DFT results

Crystal; System; Functional; WBI of the Y–O(hydroxide) bond; Smallest Y–O(water) Wiberg bond index (WBI); Maximum Y–OH₂ Wiberg bond index
aqueous [Y(OH)(H2O)7]²⁺; dodecahedral, singlet; ωB97M-V/SMD//B3LYP-D4 with no outer waters; 0.69; 0.27; 0.30